1. tetragonal Ba$_3$InSe$_4$Cl (space group No. 140), neutral Li in an interstitial position (Li$_\text{i}$), 36-atom cell: r2SCAN+D4 net spin magnetisation per cell 1 Bohr magnetons, highest spin moment of any atom 0.171 Bohr magnetons
2. orthorhombic K$_2$H$_2$AlOF$_5$ (space group No. 63), Al-site Sn (Sn$_\text{Al}$), 1 in 4: PBEsol+U net spin magnetisation per cell 1 Bohr magnetons, highest spin moment of any atom 0.404 Bohr magnetons
3. tetragonal silver titanium selenide Ag$_4$TiSe$_4$ (space group No. 82), Se-site I (I$_\text{Se}$), 1 in 20: DFT-r2SCAN net spin magnetisation per cell 0.999 Bohr magnetons, highest spin moment of any atom 0.723 Bohr magnetons
4. monoclinic yttrium scandium gallium nitride YSc$_2$Ga$_3$N$_6$ (space group No. 12), neutral vacant Ga site (Va$_\text{Ga}$) (site 1 of 2), 36-atom cell: DFT-HSE06 (remark: doubtful) net spin magnetisation per cell 3 Bohr magnetons
5. MgSeO3 (space group Pnma), P substituting for O (site 2 of 2), 1 in 24: DFT-r2SCAN net spin magnetisation per cell 1 Bohr magnetons, highest spin moment of any atom 0.339 Bohr magnetons
6. wurtzite-derived beryllium silicon nitride, Si-site Cr (Cr$_\text{Si}$), 1 in 8: DFT-PBEsol net spin magnetisation per cell 2 Bohr magnetons, highest spin moment of any atom 1.606 Bohr magnetons
7. beta′-molybdic oxide, Mo-site Rh (Rh$_\text{Mo}$) (site 2 of 2), 1 in 8: HLE17 net spin magnetisation per cell 3.006 Bohr magnetons, highest spin moment of any atom 0.904 Bohr magnetons
8. AlAs (aluminum arsenide), Al-site Ni (Ni$_\text{Al}$), 1 in 16: DFT-PBEsol (remark: doubtful: the moment doesn't fit the electron count, so bands are partly filled on this k-mesh) net spin magnetisation per cell 1.889 Bohr magnetons, highest spin moment of any atom 0.829 Bohr magnetons
9. orthorhombic VCl$_2$I (space group No. 38), vanadium-site Hf (Hf$_\text{V}$), 1 in 8: HSE06+D3(BJ) net spin magnetisation per cell 15 Bohr magnetons, highest spin moment of any atom 2.315 Bohr magnetons
10. cubic Sc2O3 (space group Ia-3), Br substituting for O, 1 in 24: DFT-r2SCAN net spin magnetisation per cell 1 Bohr magnetons, highest spin moment of any atom 0.160 Bohr magnetons
11. rhombohedral scandium chromium aluminum oxide ScCr$_2$AlO$_6$ (space group No. 146), neutral Sc self-interstitial (Sc$_\text{i}$), 40-atom cell: DFT-PBEsol net spin magnetisation per cell 21 Bohr magnetons, highest spin moment of any atom 2.310 Bohr magnetons
12. rhombohedral yttrium scandium oxide Y$_3$ScO$_6$ (space group No. 148), Sc-site Sr (Sr$_\text{Sc}$) (site 2 of 2), 1 in 4: DFT-PBEsol net spin magnetisation per cell 0.974 Bohr magnetons, highest spin moment of any atom 0.042 Bohr magnetons